Calculations on Al(iPr)3 adsorbed on bare Cu(111) (molecular adsorbate, areal density 0.67 nm⁻²) with rev-vdW-DF2 (remark: the same calculation in r2SCAN+rVV10 missed its lab check) yield an energy of adsorption, negative when adsorption is favorable of -1.09 eV.
Calculations on MeNH2 adsorbed on Si(111), with one H on each top Si atom (molecular adsorbate, areal density 0.87 nm⁻²) with ωB97M-V//r²SCAN+rVV10 (remark: not checked against measurements) yield an energy of adsorption, negative when adsorption is favorable of -0.27 eV.